DFT results

| Compound | Symmetry | Case | Functional | Remark | Result |
|---|---|---|---|---|---|
| molybdenum(IV) sulfide | P6₃/mmc | 2H, tensile loading ∥ [101̄0], uniaxial stress state | r2SCAN+rVV10 | - | dilatation at 15% applied strain in tension 8.8 %; dilatation at 17.5% applied strain in tension 10.4 %; dilatation at 20% applied strain in tension 11.8 %; dilatation at 22.5% applied strain in tension 13.2 %; dilatation at 25% applied strain in tension 14.9 %; dilatation at 27.5% applied strain in tension 16.5 % |
| zirconium(IV) carbide | Fm3̄m | stretched along [111], otherwise unconstrained | DFT (r2SCAN) | past the first instability in r2SCAN | dilatation at 17.5% applied strain in tension 11.9 %; dilatation at 20% applied strain in tension 13.7 %; dilatation at 22.5% applied strain in tension 15.4 %; dilatation at 25% applied strain in tension 17.1 %; dilatation at 27.5% applied strain in tension 18.8 %; dilatation at 30% applied strain in tension 20.5 % |
| BeSe | F-43m | in tension along [100], other stresses relaxed | DFT (r2SCAN) | past the first instability in r2SCAN | dilatation at 30% applied strain in tension 20.3 %; dilatation at 32.5% applied strain in tension 22.6 %; dilatation at 35% applied strain in tension 25.0 %; dilatation at 37.5% applied strain in tension 27.6 %; dilatation at 40% applied strain in tension 30.2 %; dilatation at 42.5% applied strain in tension 32.9 % |
| cobalt monoaluminide | Pm3̄m | under (110)[001] shear, all other stress components relaxed | DFT (r2SCAN) | run without spin, though a magnetic state lies lower at the highest stress | ΔV/V_0 at shear strain γ = 21% 3.1 %; ΔV/V_0 at shear strain γ = 24.5% 4.1 %; ΔV/V_0 at shear strain γ = 28% 5.1 %; ΔV/V_0 at shear strain γ = 31.5% 6.2 %; ΔV/V_0 at shear strain γ = 35% 7.2 % |
| Sn | I41/amd | white-tin-type structure, in tension along [100], other stresses relaxed | DFT (r2SCAN) | past the peak, where the crystal may have given way | dilatation at 5% applied strain in tension 1.4 % |
| niobium(III) nitride | Fm3̄m | uniaxial tension along [111] superimposed on a constant hydrostatic pressure of 4 GPa, other stress components relaxed, stress and strain relative to the hydrostatic state | DFT (r2SCAN) | in r2SCAN the structure is unstable, or nearly so, even before it's strained | dilatation at 60% applied strain in tension 30.2 % |
| titanium disilicide | P6₂22 | C40 phase, pure shear stress on the (112̄1) plane in the [1̄21̄3̄] direction | DFT (r2SCAN) | - | ΔV/V_0 at shear strain γ = 1.4% 0.1 %; ΔV/V_0 at shear strain γ = 3.5% 0.2 %; ΔV/V_0 at shear strain γ = 7% 0.4 %; ΔV/V_0 at shear strain γ = 10.5% 0.7 %; ΔV/V_0 at shear strain γ = 14% 1.1 %; ΔV/V_0 at shear strain γ = 17.5% 1.5 % |
| NbAl3 | I4/mmm | D022 structure, under a constant hydrostatic tension of 2 GPa, in tension along [001], other stresses relaxed, stress and strain counted from the hydrostatic state | DFT (r2SCAN) | past the first instability in r2SCAN | dilatation at 17.5% applied strain in tension 15.0 %; dilatation at 20% applied strain in tension 17.2 %; dilatation at 22.5% applied strain in tension 19.4 %; dilatation at 25% applied strain in tension 21.6 %; dilatation at 27.5% applied strain in tension 23.8 %; dilatation at 30% applied strain in tension 26.1 % |
| ScN | Fm-3m | in tension along [111], other stresses relaxed | DFT (r2SCAN) | past the first instability in r2SCAN | dilatation at 10% applied strain in tension 7.6 %; dilatation at 12.5% applied strain in tension 9.8 %; dilatation at 15% applied strain in tension 12.0 %; dilatation at 17.5% applied strain in tension 14.4 %; dilatation at 20% applied strain in tension 17.0 %; dilatation at 22.5% applied strain in tension 19.6 % |
| RuSi | Pm-3m | in shear on (110) along [1-10], other stresses relaxed | DFT (r2SCAN) | past the first instability in r2SCAN | ΔV/V_0 at shear strain γ = 14% 1.1 %; ΔV/V_0 at shear strain γ = 15.9% 1.3 %; ΔV/V_0 at shear strain γ = 17.5% 1.6 %; ΔV/V_0 at shear strain γ = 19.2% 1.8 %; ΔV/V_0 at shear strain γ = 21% 2.1 % |
| aluminium nitride | F4̄3m | under (111)[11̄0] shear, all other stress components relaxed | DFT (r2SCAN) | - | ΔV/V_0 at shear strain γ = 21% -2.1 %; ΔV/V_0 at shear strain γ = 24.5% -2.9 %; ΔV/V_0 at shear strain γ = 28% -3.9 %; ΔV/V_0 at shear strain γ = 30.2% -4.7 %; ΔV/V_0 at shear strain γ = 31.5% -5.1 %; ΔV/V_0 at shear strain γ = 33.2% -5.8 % |
| germanium | Fd3̄m | periodically ordered alloy containing 1 Sn_Ge per 16 Ge lattice sites, charge-neutral Ge₁₅Sn cell with F4̄3m symmetry, sheared on the (111) plane in the [112̄] direction, remaining stresses relaxed to zero | DFT (r2SCAN) | - | ΔV/V_0 at shear strain γ = 1.4% 0.1 %; ΔV/V_0 at shear strain γ = 3.5% 0.1 %; ΔV/V_0 at shear strain γ = 7% 0.1 %; ΔV/V_0 at shear strain γ = 10.5% 0.0 %; ΔV/V_0 at shear strain γ = 14% 0.0 %; ΔV/V_0 at shear strain γ = 17.5% -0.3 % |
| elemental ruthenium | Fm3̄m | stretched along [211], otherwise unconstrained | DFT (r2SCAN) | past the first instability in r2SCAN | dilatation at 7.5% applied strain in tension 4.1 %; dilatation at 10% applied strain in tension 5.6 %; dilatation at 12.5% applied strain in tension 7.1 %; dilatation at 15% applied strain in tension 8.4 %; dilatation at 17.5% applied strain in tension 9.7 %; dilatation at 19% applied strain in tension 10.3 % |
| gallium mononitride | P6₃mc | periodically ordered alloy containing 1 Si_Ga per 8 Ga lattice sites, wurtzite, charge-neutral Ga₇SiN₈ supercell, space group P3m1, uniaxial tension along [0001], other stress components relaxed | DFT (r2SCAN) | - | dilatation at 12.5% applied strain in tension 8.0 %; dilatation at 13.1% applied strain in tension 8.5 %; dilatation at 13.8% applied strain in tension 9.1 %; dilatation at 15% applied strain in tension 10.4 % |
| copper | Fm3̄m | periodically ordered alloy containing 1 Mn_Cu per 16 Cu lattice sites, Cu₁₅Mn, no net charge, symmetry Im-3m, stretched along [110], other stresses zero | DFT (r2SCAN) | - | dilatation at 1% applied strain in tension 0.3 %; dilatation at 2.5% applied strain in tension 0.7 %; dilatation at 5% applied strain in tension 1.2 %; dilatation at 6.2% applied strain in tension 1.4 %; dilatation at 6.9% applied strain in tension 1.4 %; dilatation at 7.5% applied strain in tension 1.5 % |